First-principles data

Formula & Functional & E − E_initial [eV] \\
\hline
defect of charge +1 in silicon comprising 2 added C, 1 added H and 2 missing Si (geometry 58869f) & PBEsol & -1.99 \\